Relaxed structures from a DFT study of these cases:
- an O vacancy with added F near the interface of orthorhombic Hf0.5Zr0.5O2(100) on amorphous Al2O3
- an O vacancy near the interface of orthorhombic Hf0.5Zr0.5O2(100) on amorphous Al2O3

They can include metastable forms and reference structures, such as a clean host or a free molecule. Learned potentials proposed many of the starting structures, and made any amorphous part.

A periodic cell (Al54FHf25O181Zr25, net moment 1 μB), relaxed in r2SCAN:
286
Lattice="11.3069 0 0 0.0483 11.343 0 0 0 24.4208" pbc="T T T"
O 7.121 3.968 0.013
O 6.209 1.61 0.067
O 3.623 8.198 0.13
O 7.513 8.717 0.105
O 4.503 10.775 0.094
O 1.396 3.436 0.177
O 4.702 4.495 0.205
O 8.619 6.134 0.161
O 10.084 10.109 0.373
O 9.027 2.199 0.52
O 11.133 6.48 0.521
O 1.845 11.012 0.509
Zr 6.433 11.12 0.953
Zr 1.916 1.676 1.149
Zr 8.865 4.264 1.148
Zr 4.153 6.396 1.061
Zr 11.101 8.354 1.238
Hf 5.55 3.056 1.445
Hf 1.069 5.092 1.439
Hf 9.884 0.631 1.548
Hf 7.55 7.233 1.499
Hf 3.261 9.75 1.48
O 3.799 1.832 1.792
O 8.179 10.958 1.961
O 10.651 4.062 2.083
O 1.558 8.612 2.065
O 5.938 6.171 2.216
O 9.442 7.933 2.408
O 0.42 1.143 2.497
O 7.316 3.42 2.55
O 2.804 5.649 2.534
O 5.1 10.227 2.473
O 6.075 1.228 2.688
O 3.877 8.009 2.734
O 1.634 3.404 2.785
O 8.369 5.684 2.795
O 10.591 10.265 2.847
O 0.38 6.417 3.105
O 7.1 8.55 3.104
O 2.652 10.954 3.124
O 9.4 1.762 3.227
O 4.881 3.944 3.207
Zr 4.362 0.654 3.728
Zr 8.816 9.666 3.713
Zr 11.15 2.9 3.791
Zr 2.125 7.438 3.796
Zr 6.596 5.136 3.868
Hf 7.564 1.85 4.076
Hf 3.079 4.092 4.117
Hf 9.884 6.371 4.077
Hf 5.337 8.664 4.093
Hf 0.809 10.904 4.101
O 3.174 2.026 4.618
O 0.947 8.868 4.643
O 7.711 11.122 4.615
O 10.001 4.341 4.665
O 5.448 6.62 4.693
O 0.147 1.283 5.134
O 2.415 5.828 5.13
O 9.218 8.098 5.086
O 4.69 10.399 5.12
O 6.941 3.538 5.19
O 5.804 1.312 5.367
O 1.312 3.554 5.409
O 8.098 5.837 5.389
O 3.562 8.131 5.375
O 10.357 10.377 5.416
O 8.836 2.023 5.834
O 4.354 4.291 5.838
O 11.127 6.565 5.812
O 6.628 8.853 5.808
O 2.087 11.084 5.832
Zr 1.953 1.79 6.415
Zr 8.746 4.088 6.428
Zr 4.233 6.368 6.415
Zr 11.007 8.634 6.401
Zr 6.51 10.91 6.395
Hf 9.981 0.617 6.724
Hf 0.962 5.144 6.73
Hf 7.764 7.422 6.724
Hf 3.262 9.698 6.739
Hf 5.502 2.878 6.756
O 3.794 1.715 7.287
O 10.581 3.976 7.304
O 6.088 6.248 7.257
O 1.544 8.569 7.279
O 8.322 10.815 7.3
O 0.455 1.107 7.74
O 2.735 5.653 7.709
O 7.269 3.406 7.789
O 9.527 7.945 7.762
O 5.053 10.199 7.789
O 6.154 1.151 8.042
O 8.452 5.669 8.009
O 3.911 7.949 7.993
O 10.659 10.197 8.008
O 1.609 3.385 8.057
O 9.397 1.75 8.495
O 4.9 3.978 8.492
O 0.372 6.28 8.454
O 7.169 8.51 8.464
O 2.686 10.803 8.485
Zr 6.632 5.147 9.038
Zr 2.125 7.381 9.005
Zr 4.397 0.572 9.051
Zr 11.102 2.862 9.069
Zr 8.856 9.712 9.076
Hf 0.824 10.823 9.288
Hf 3.097 3.999 9.366
Hf 9.886 6.382 9.37
Hf 5.39 8.583 9.407
Hf 7.611 1.844 9.451
O 5.381 6.537 9.833
O 3.189 1.959 9.919
O 0.916 8.802 9.893
O 10.06 4.357 10.011
O 7.699 11.151 9.973
O 2.434 5.722 10.232
O 0.187 1.186 10.312
O 6.984 3.574 10.403
O 9.277 8.104 10.418
O 4.734 10.325 10.482
O 8.063 5.872 10.584
O 3.517 8.066 10.638
O 10.292 10.432 10.6
O 5.731 1.327 10.738
O 1.307 3.47 10.732
O 6.723 8.856 11.06
O 8.878 2.014 11.181
O 4.345 4.213 11.223
O 11.115 6.592 11.189
O 2.096 10.909 11.153
Zr 1.889 1.547 11.53
Zr 4.112 6.274 11.614
Zr 11.04 8.748 11.623
Zr 8.618 4.185 11.722
Zr 6.508 10.859 11.739
Hf 0.807 5.042 11.909
Hf 7.864 7.393 12.008
Hf 3.371 9.554 12.077
Hf 10.001 0.599 12.174
Hf 5.372 2.75 12.211
O 5.918 6.718 12.392
O 3.463 1.91 12.749
O 10.459 4.095 12.688
O 2.386 5.904 12.715
O 8.447 10.654 12.718
O 1.493 8.513 12.759
O 0.41 1.6 12.939
O 7.119 3.403 13.003
O 9.653 8.072 13.105
O 11.115 10.352 13.064
O 8.305 5.718 13.2
O 5.099 10.003 13.152
O 6.242 0.966 13.252
O 3.841 7.715 13.354
O 7.315 8.292 13.825
O 9.456 1.894 13.909
Al 11.002 2.93 13.946
O 1.421 3.839 13.855
O 2.776 10.474 13.87
Al 2.135 7.159 13.991
Al 5.634 7.65 13.955
O 4.455 3.726 14.122
Al 8.627 9.494 14.114
Al 2.919 2.839 14.165
Al 1.137 9.914 14.173
Al 7.939 2.647 14.352
O 0.381 6.32 14.396
Al 10.275 7.365 14.665
Al 6.408 0.347 14.892
O 5.958 6.043 14.896
Al 4.175 10.072 14.891
Al 7.767 5.682 14.955
Al 4.51 5.074 15.204
O 1.538 8.413 15.236
O 2.826 5.785 15.319
O 10.084 9.076 15.309
O 7.733 10.518 15.313
O 8.301 4.032 15.375
Al 1.049 4.926 15.37
O 5.096 8.578 15.365
O 6.981 1.844 15.553
O 2.325 2.105 15.556
O 10.952 3.759 15.609
O 9.12 6.6 15.713
O 0.764 10.966 15.65
O 4.951 0.053 15.79
Al 1.56 0.949 16.516
O 3.306 9.85 16.541
Al 10.918 10.005 16.571
Al 9.515 3.851 16.662
Al 2.072 8.7 16.879
O 4.445 4.732 16.951
Al 4.785 8.23 17.016
Al 8.119 10.181 17.033
O 7.359 5.642 17.131
Al 7.33 1.955 17.242
O 1.241 5.258 17.211
O 9.068 2.273 17.363
O 9.735 10.906 17.425
Al 2.99 5.66 17.468
O 3.192 7.455 17.488
O 8.08 8.543 17.451
Al 4.319 11.098 17.508
F 5.616 6.87 17.626
Al 8.724 6.919 17.588
O 7.233 0.252 17.755
O 2.717 0.613 17.833
O 0.394 1.381 17.789
O 0.658 9.217 17.79
Al 5.97 4.753 17.891
O 9.291 5.007 17.988
O 5.278 9.555 18.001
O 6.402 3.079 18.105
Al 10.039 1.114 18.342
O 10.418 7.144 18.319
Al 0.297 5.86 18.602
O 5.029 0.431 19.024
Al 1.604 1.113 19.172
O 3.16 5.434 19.306
Al 0.065 8.363 19.312
O 1.345 7.085 19.387
Al 6.843 0.179 19.461
O 5.85 4.981 19.634
O 1.702 2.891 19.724
O 8.002 6.759 19.69
Al 5.013 9.274 19.695
O 10.24 2.187 19.826
O 8.861 0.256 19.901
O 10.95 4.821 19.868
O 3.217 9.217 19.873
Al 9.101 5.171 19.981
Al 3.085 7.277 19.975
O 4.975 7.543 19.994
O 0.514 11.18 19.976
Al 3.07 3.94 20.239
O 9.843 8.919 20.156
O 4.445 2.88 20.339
O 8.141 3.746 20.287
Al 6.322 6.479 20.32
O 6.86 1.637 20.445
Al 0.131 3.253 20.449
Al 6.29 3.388 20.381
O 6.423 10.101 20.383
O 2.72 0.578 20.511
Al 4.386 1.136 20.482
Al 8.637 2.041 20.651
Al 10.239 10.608 20.66
Al 2.04 10.267 20.76
O 0.844 8.927 20.979
Al 8.892 7.711 21.119
O 9.326 6.027 21.588
O 2.514 4.345 21.934
O 3.033 7.2 21.865
O 4.968 0.345 21.985
O 7.743 8.722 22.024
O 0.244 2.788 22.148
O 6.424 6.285 22.063
Al 6.302 10.369 22.133
O 6.225 3.565 22.227
O 8.75 2.102 22.421
O 0.464 6.388 22.444
Al 0.255 8.144 22.427
O 2.773 10.135 22.427
O 10.294 10.594 22.405
O 5.291 8.941 22.553
Al 2.109 5.925 22.689
Al 3.593 8.605 22.846
Al 1.813 3.023 22.935
O 9.863 8.017 22.936
Al 6.585 7.809 23.099
Al 3.625 0.168 23.15
Al 7.243 2.522 23.325
Al 10.055 6.033 23.315
O 2.753 1.648 23.4
Al 10.199 2.496 23.442
Al 6.057 5.005 23.379
Al 8.845 9.598 23.409
O 7.448 10.905 23.379
O 10.051 4.253 23.783
O 0.829 8.969 23.834
Al 0.259 10.707 23.82
O 11.168 1.117 24.232
O 5.915 6.708 24.319
O 2.415 5.856 24.399

A periodic cell (Al54FHf25O181Zr25, net moment 1 μB), relaxed in r2SCAN:
286
Lattice="11.3069 0 0 0.0483 11.343 0 0 0 24.4208" pbc="T T T"
O 7.1 3.954 0.007
O 6.167 1.599 0.067
O 7.525 8.687 0.117
O 4.471 10.791 0.105
O 1.344 3.402 0.173
O 4.687 4.484 0.22
O 8.612 6.117 0.152
O 3.627 8.199 0.17
O 10.078 10.066 0.388
O 8.998 2.172 0.539
O 11.122 6.445 0.518
O 1.798 10.986 0.552
Zr 6.42 11.106 0.941
Zr 1.9 1.654 1.145
Zr 8.854 4.245 1.141
Zr 4.137 6.387 1.065
Zr 11.102 8.312 1.24
Hf 1.068 5.068 1.42
Hf 5.532 3.047 1.451
Hf 7.547 7.211 1.5
Hf 3.244 9.75 1.489
Hf 9.875 0.604 1.556
O 3.781 1.823 1.803
O 8.162 10.94 1.969
O 10.639 4.053 2.083
O 1.547 8.604 2.081
O 5.927 6.161 2.221
O 9.436 7.916 2.418
O 0.411 1.134 2.509
O 7.301 3.412 2.548
O 2.791 5.638 2.536
O 5.092 10.218 2.479
O 6.068 1.218 2.689
O 1.628 3.393 2.781
O 8.365 5.668 2.793
O 3.862 8.001 2.755
O 10.573 10.263 2.869
O 0.372 6.416 3.097
O 7.09 8.533 3.109
O 2.646 10.945 3.147
O 9.393 1.754 3.229
O 4.871 3.935 3.215
Zr 4.356 0.649 3.727
Zr 8.796 9.655 3.709
Zr 11.142 2.893 3.782
Zr 2.113 7.433 3.798
Zr 6.588 5.13 3.864
Hf 7.557 1.845 4.069
Hf 3.068 4.087 4.113
Hf 9.877 6.369 4.068
Hf 5.326 8.66 4.093
Hf 0.799 10.9 4.107
O 3.171 2.023 4.628
O 7.709 11.117 4.623
O 9.999 4.339 4.663
O 5.439 6.617 4.694
O 0.945 8.865 4.656
O 0.143 1.281 5.142
O 2.412 5.824 5.136
O 9.216 8.094 5.091
O 4.686 10.396 5.133
O 6.94 3.531 5.184
O 5.799 1.308 5.365
O 1.307 3.554 5.405
O 8.091 5.834 5.378
O 3.556 8.13 5.392
O 10.36 10.372 5.438
O 8.835 2.018 5.834
O 4.348 4.29 5.838
O 11.129 6.565 5.81
O 6.626 8.854 5.808
O 2.082 11.082 5.849
Zr 1.952 1.79 6.41
Zr 8.752 4.086 6.413
Zr 4.231 6.367 6.411
Zr 11.011 8.632 6.405
Zr 6.511 10.909 6.391
Hf 9.982 0.617 6.726
Hf 5.499 2.878 6.743
Hf 0.968 5.147 6.723
Hf 7.771 7.423 6.707
Hf 3.265 9.701 6.746
O 6.089 6.253 7.245
O 3.793 1.71 7.297
O 10.59 3.98 7.299
O 1.543 8.582 7.297
O 8.32 10.815 7.31
O 0.46 1.106 7.747
O 2.739 5.656 7.718
O 7.266 3.411 7.769
O 9.527 7.949 7.765
O 5.06 10.198 7.812
O 6.157 1.152 8.031
O 8.461 5.671 7.985
O 3.91 7.957 8.007
O 10.654 10.2 8.038
O 1.619 3.386 8.053
O 0.384 6.292 8.45
O 9.407 1.766 8.484
O 4.902 3.978 8.486
O 7.17 8.503 8.454
O 2.696 10.806 8.51
Zr 6.632 5.165 9.012
Zr 2.131 7.388 9.013
Zr 4.399 0.586 9.05
Zr 11.114 2.866 9.057
Zr 8.844 9.712 9.085
Hf 9.892 6.397 9.346
Hf 0.83 10.824 9.295
Hf 7.612 1.863 9.415
Hf 3.102 4.013 9.361
Hf 5.392 8.588 9.405
O 5.369 6.541 9.815
O 3.197 1.971 9.937
O 0.946 8.818 9.916
O 10.062 4.373 9.984
O 7.724 11.186 9.969
O 2.445 5.733 10.246
O 0.194 1.189 10.316
O 7.011 3.591 10.361
O 9.321 8.117 10.417
O 8.063 5.901 10.543
O 4.752 10.335 10.524
O 10.311 10.438 10.637
O 5.743 1.352 10.71
O 1.307 3.483 10.723
O 3.531 8.073 10.673
O 6.816 8.911 10.996
O 8.893 2.024 11.161
O 4.369 4.236 11.212
O 11.134 6.617 11.176
O 2.118 10.917 11.205
Zr 1.884 1.559 11.536
Zr 4.128 6.282 11.629
Zr 11.082 8.767 11.65
Zr 8.63 4.174 11.653
Zr 6.533 10.874 11.703
Hf 0.815 5.069 11.889
Hf 7.909 7.436 11.957
Hf 3.41 9.553 12.121
Hf 10.012 0.611 12.162
Hf 5.344 2.747 12.204
O 5.932 6.872 12.317
O 10.463 4.109 12.633
O 2.387 5.925 12.725
O 8.454 10.688 12.71
O 3.432 1.969 12.765
O 1.529 8.546 12.797
O 0.387 1.621 12.943
O 7.096 3.412 12.967
O 8.361 5.731 13.097
O 9.697 8.113 13.131
O 11.132 10.362 13.129
O 6.123 0.929 13.217
O 5.231 9.793 13.194
O 3.84 7.714 13.442
O 7.422 8.271 13.838
O 9.401 1.968 13.893
Al 10.944 2.955 13.916
O 1.367 3.868 13.874
Al 5.661 7.828 13.875
O 2.885 10.436 13.925
Al 2.128 7.178 14.016
O 4.437 3.811 14.09
Al 8.703 9.528 14.087
Al 2.906 2.92 14.175
Al 1.212 9.915 14.217
O 0.321 6.38 14.333
Al 7.9 2.737 14.364
Al 7.731 5.778 14.745
O 5.984 6.109 14.739
Al 10.22 7.382 14.725
Al 6.402 0.332 14.846
Al 4.227 9.924 15.025
Al 4.552 5.189 15.133
Al 0.878 4.97 15.291
O 2.795 5.805 15.303
O 1.595 8.392 15.31
O 7.802 10.569 15.277
O 8.071 4.161 15.413
O 10.078 9.069 15.414
O 6.982 1.822 15.505
O 10.77 3.856 15.528
O 5.311 8.523 15.489
O 2.368 2.142 15.56
O 8.998 6.598 15.738
O 0.81 10.973 15.67
O 5.061 11.317 15.808
Al 1.677 0.934 16.508
Al 9.364 4.023 16.636
O 3.271 9.864 16.557
Al 11.058 9.952 16.629
O 4.517 4.962 16.877
O 1.018 5.415 17.021
Al 6.177 8.161 16.989
Al 2.24 8.571 16.988
Al 8.246 10.325 16.973
Al 7.331 1.999 17.196
O 9.085 2.35 17.233
Al 2.867 5.643 17.185
O 7.919 8.646 17.336
O 6.71 6.481 17.382
O 9.854 10.924 17.462
Al 4.347 10.983 17.49
Al 8.598 6.893 17.712
O 7.334 0.312 17.778
O 2.795 0.611 17.846
O 0.502 1.435 17.75
O 3.106 7.271 17.819
O 0.745 9.119 17.843
O 6.436 3.22 17.916
Al 5.99 4.885 17.851
O 5.398 9.427 17.913
O 8.958 5.074 17.988
Al 10.139 1.251 18.143
O 10.372 7.098 18.35
Al 0.305 5.808 18.607
O 2.569 4.586 18.652
O 5.055 0.241 19.025
Al 1.654 1.044 19.189
Al 0.089 8.284 19.358
Al 6.912 0.099 19.49
O 1.308 6.93 19.54
O 5.903 4.992 19.606
Al 5.02 9.305 19.6
O 10.864 4.671 19.74
O 7.995 6.837 19.709
O 10.13 2.054 19.751
O 3.225 9.238 19.823
O 1.614 2.709 19.891
Al 9.053 5.131 19.939
Al 3.105 7.358 19.892
O 5.03 7.578 19.902
O 0.534 11.166 19.99
O 8.698 0.131 20.139
O 9.863 8.901 20.149
F 3.556 5.601 20.232
O 6.755 1.649 20.341
O 4.421 2.854 20.292
O 8.118 3.696 20.315
Al 2.979 3.85 20.254
Al 6.315 6.501 20.33
Al 4.464 1.1 20.447
Al 11.319 3.132 20.434
Al 6.248 3.414 20.402
O 6.43 10.028 20.39
O 2.796 0.517 20.506
Al 8.549 1.955 20.653
Al 10.231 10.597 20.669
Al 2.057 10.247 20.773
O 0.866 8.903 20.983
Al 8.922 7.701 21.144
O 9.333 5.987 21.547
O 2.986 7.28 21.911
O 5.017 0.334 21.987
O 2.408 4.262 21.959
O 7.756 8.71 22.049
O 0.114 2.706 22.143
O 6.421 6.276 22.067
Al 6.33 10.317 22.13
O 6.162 3.559 22.231
O 8.662 2.059 22.426
Al 0.299 8.096 22.431
O 2.778 10.137 22.445
O 10.318 10.561 22.421
O 0.462 6.336 22.453
O 5.301 8.929 22.603
Al 2.128 5.9 22.655
Al 1.698 2.955 22.92
O 9.882 7.981 22.903
Al 3.596 8.616 22.886
Al 3.647 0.179 23.117
Al 6.59 7.791 23.114
Al 7.176 2.514 23.321
Al 10.054 5.991 23.287
O 2.691 1.607 23.395
Al 6.032 5.003 23.388
Al 8.857 9.575 23.415
O 7.444 10.877 23.407
Al 10.118 2.444 23.45
O 10.009 4.215 23.774
Al 0.254 10.672 23.834
O 0.831 8.932 23.85
O 11.13 1.083 24.247
O 5.905 6.688 24.324
O 2.416 5.838 24.389

A periodic cell (Al54FHf25O181Zr25, net moment 1 μB), relaxed in r2SCAN:
286
Lattice="11.3069 0 0 0.0483 11.343 0 0 0 24.4208" pbc="T T T"
O 7.108 3.97 0.021
O 6.2 1.606 0.074
O 3.604 8.196 0.108
O 7.502 8.71 0.095
O 4.482 10.784 0.092
O 1.383 3.424 0.178
O 4.687 4.489 0.205
O 8.61 6.135 0.156
O 10.065 10.098 0.369
O 8.999 2.193 0.507
O 11.117 6.478 0.518
O 1.817 10.998 0.509
Zr 6.419 11.11 0.938
Zr 4.134 6.395 1.042
Zr 1.908 1.66 1.143
Zr 8.856 4.264 1.146
Zr 11.092 8.35 1.234
Hf 5.538 3.053 1.447
Hf 1.062 5.088 1.423
Hf 9.87 0.628 1.544
Hf 7.539 7.231 1.493
Hf 3.25 9.742 1.464
O 3.788 1.833 1.794
O 8.165 10.956 1.955
O 10.643 4.057 2.075
O 1.548 8.606 2.061
O 5.926 6.172 2.211
O 9.433 7.931 2.407
O 0.409 1.143 2.493
O 2.793 5.647 2.521
O 5.09 10.222 2.464
O 7.307 3.419 2.551
O 6.065 1.226 2.69
O 3.867 8.007 2.726
O 1.625 3.405 2.785
O 8.362 5.685 2.792
O 10.58 10.267 2.845
O 0.373 6.413 3.103
O 7.093 8.549 3.101
O 2.643 10.954 3.115
O 9.391 1.763 3.22
O 4.874 3.945 3.209
Zr 4.354 0.65 3.721
Zr 8.806 9.664 3.707
Zr 11.144 2.9 3.785
Zr 2.118 7.435 3.789
Zr 6.588 5.137 3.861
Hf 7.555 1.851 4.073
Hf 3.071 4.091 4.112
Hf 9.878 6.373 4.074
Hf 5.328 8.663 4.086
Hf 0.803 10.904 4.096
O 3.17 2.027 4.617
O 0.945 8.867 4.641
O 7.711 11.123 4.614
O 9.996 4.342 4.662
O 5.442 6.62 4.692
O 0.145 1.284 5.131
O 2.412 5.829 5.13
O 9.216 8.1 5.086
O 4.688 10.397 5.116
O 6.938 3.54 5.19
O 5.802 1.312 5.367
O 1.309 3.556 5.411
O 8.094 5.839 5.387
O 3.558 8.131 5.376
O 10.36 10.377 5.42
O 8.836 2.025 5.833
O 4.348 4.292 5.84
O 11.125 6.565 5.813
O 6.626 8.853 5.803
O 2.087 11.084 5.83
Zr 1.954 1.791 6.411
Zr 8.746 4.09 6.424
Zr 4.232 6.368 6.412
Zr 11.009 8.635 6.4
Zr 6.512 10.909 6.39
Hf 9.982 0.619 6.722
Hf 0.963 5.147 6.73
Hf 7.765 7.425 6.72
Hf 3.262 9.7 6.738
Hf 5.502 2.881 6.752
O 3.795 1.716 7.286
O 10.582 3.982 7.305
O 6.086 6.254 7.259
O 1.544 8.572 7.285
O 8.325 10.814 7.299
O 0.458 1.109 7.741
O 2.737 5.656 7.718
O 7.271 3.41 7.79
O 9.529 7.948 7.765
O 5.055 10.201 7.788
O 6.159 1.154 8.037
O 8.453 5.675 8.009
O 3.911 7.953 8.001
O 10.662 10.2 8.017
O 1.612 3.389 8.06
O 9.403 1.755 8.493
O 4.902 3.981 8.493
O 0.378 6.285 8.46
O 7.172 8.513 8.462
O 2.689 10.807 8.488
Zr 4.401 0.577 9.045
Zr 6.631 5.155 9.037
Zr 2.131 7.386 9.013
Zr 11.108 2.865 9.068
Zr 8.86 9.712 9.078
Hf 0.829 10.827 9.292
Hf 7.613 1.853 9.441
Hf 3.099 4.013 9.367
Hf 9.89 6.387 9.369
Hf 5.394 8.584 9.409
O 5.384 6.541 9.842
O 3.201 1.971 9.919
O 0.933 8.807 9.906
O 10.061 4.362 10.005
O 7.713 11.162 9.966
O 0.198 1.192 10.318
O 2.437 5.732 10.253
O 6.986 3.579 10.406
O 9.294 8.108 10.426
O 4.745 10.331 10.488
O 8.067 5.878 10.582
O 10.312 10.432 10.611
O 5.739 1.337 10.723
O 1.317 3.479 10.737
O 3.529 8.069 10.664
O 6.751 8.867 11.043
O 8.889 2.023 11.176
O 4.355 4.235 11.222
O 11.123 6.597 11.201
O 2.111 10.916 11.165
Zr 1.912 1.555 11.533
Zr 4.115 6.283 11.64
Zr 11.064 8.752 11.638
Zr 8.636 4.184 11.707
Zr 6.521 10.865 11.722
Hf 0.829 5.054 11.919
Hf 7.877 7.405 12.003
Hf 3.394 9.564 12.099
Hf 10.027 0.61 12.163
Hf 5.386 2.765 12.192
O 5.918 6.77 12.398
O 3.48 1.954 12.75
O 10.474 4.103 12.685
O 2.386 5.944 12.745
O 8.46 10.674 12.698
O 1.508 8.535 12.788
O 0.431 1.61 12.936
O 7.128 3.411 13.001
O 9.675 8.086 13.128
O 11.108 10.349 13.098
O 6.229 0.972 13.226
O 8.313 5.722 13.184
O 5.15 9.955 13.161
O 3.846 7.745 13.426
O 7.352 8.313 13.819
O 9.471 1.9 13.896
Al 11.02 2.934 13.943
O 1.426 3.872 13.87
Al 5.64 7.743 13.939
O 2.816 10.497 13.868
Al 2.138 7.185 14.048
O 4.451 3.802 14.121
Al 8.674 9.514 14.078
Al 2.936 2.879 14.173
Al 1.176 9.936 14.187
Al 7.954 2.645 14.339
O 0.365 6.346 14.446
Al 10.249 7.365 14.701
Al 6.406 0.344 14.855
Al 7.749 5.658 14.906
O 5.971 6.106 14.907
Al 4.168 10.063 14.965
Al 4.506 5.143 15.222
O 1.574 8.447 15.285
O 7.763 10.533 15.282
O 8.295 4.027 15.376
Al 1.027 4.938 15.396
O 2.814 5.84 15.368
O 5.22 8.643 15.428
O 10.036 9.057 15.389
O 7.007 1.821 15.53
O 2.322 2.095 15.527
O 10.94 3.751 15.603
O 0.734 11 15.624
O 9.049 6.607 15.716
O 4.982 0.067 15.793
Al 1.583 0.939 16.512
O 3.209 10.011 16.509
Al 11.004 9.97 16.584
Al 9.511 3.802 16.66
O 4.419 4.725 16.947
Al 2.206 8.691 16.943
Al 5.953 8.346 16.965
Al 8.189 10.209 16.971
Al 7.332 1.917 17.224
O 1.195 5.237 17.221
O 7.296 5.606 17.155
O 7.73 8.494 17.27
O 9.073 2.22 17.356
Al 2.961 5.681 17.469
O 9.773 10.801 17.477
Al 4.291 11.113 17.491
Al 8.684 6.814 17.577
F 5.536 6.85 17.633
O 7.259 0.209 17.743
O 0.382 1.358 17.772
O 3.027 7.415 17.778
O 0.721 9.209 17.815
O 2.739 0.711 17.854
Al 5.92 4.681 17.901
O 9.268 4.988 17.965
O 5.273 9.572 17.957
O 6.383 3.024 18.078
O 10.356 7.188 18.22
Al 10.049 1.071 18.375
Al 0.223 5.862 18.582
O 5.022 0.423 19.01
Al 1.589 1.138 19.169
O 3.119 5.391 19.301
Al 0.035 8.363 19.292
Al 6.816 0.157 19.446
O 1.189 7.022 19.512
O 5.833 4.948 19.638
O 7.974 6.756 19.643
Al 4.954 9.259 19.641
O 1.666 2.898 19.73
O 10.216 2.19 19.823
Al 3.028 7.276 19.765
O 3.175 9.249 19.834
O 8.862 0.24 19.892
O 10.875 4.812 19.851
Al 9.053 5.148 20
O 4.955 7.546 19.979
O 0.483 11.217 19.961
O 9.791 8.909 20.11
Al 3.046 3.927 20.243
O 4.427 2.865 20.348
O 8.105 3.722 20.284
Al 6.275 6.467 20.311
O 6.388 10.069 20.349
O 6.846 1.61 20.438
Al 6.265 3.364 20.418
O 2.695 0.59 20.517
Al 4.366 1.12 20.468
Al 0.099 3.261 20.45
Al 8.62 2.016 20.645
Al 2.017 10.28 20.746
Al 10.244 10.582 20.661
O 0.769 8.992 20.971
Al 8.876 7.711 21.126
O 9.27 6.017 21.585
O 2.983 7.217 21.811
O 2.503 4.333 21.936
O 4.953 0.325 21.966
O 7.713 8.722 22.011
O 0.227 2.791 22.148
O 6.406 6.273 22.053
Al 6.285 10.342 22.105
O 6.217 3.543 22.246
O 8.74 2.094 22.414
O 0.434 6.368 22.442
Al 0.253 8.126 22.405
O 2.75 10.128 22.415
O 10.253 10.599 22.406
Al 2.099 5.932 22.648
O 5.27 8.932 22.557
Al 3.566 8.584 22.805
Al 1.801 3.018 22.934
O 9.845 8.016 22.887
Al 3.611 0.157 23.131
Al 6.561 7.801 23.089
Al 7.254 2.512 23.349
Al 10.039 6.026 23.306
O 2.735 1.635 23.4
Al 10.187 2.49 23.434
Al 6.043 4.995 23.38
Al 8.827 9.602 23.396
O 7.42 10.896 23.364
O 10.031 4.248 23.778
O 0.8 8.956 23.821
Al 0.236 10.696 23.813
O 11.148 1.109 24.228
O 5.904 6.698 24.312
O 2.4 5.853 24.373
